monoclinic niobium oxide NbO₂ (P2₁/c), no spin by r²SCAN+rVV10 -> theoretical electronic band gap 0.00 eV [measured: NbO2 (I41/a): band gap = 0.88 eV]
Mn5Si3-type Ta₅Si₃ by DFT (r2SCAN) -> largest atomic magnetic moment 0.06 μ_B, saturation magnetisation μ_0M_s 0.03 T, absolute spin polarisation at the Fermi level 18 %, ferromagnetic stabilization energy relative to the lowest competing magnetic order 2 meV per magnetic atom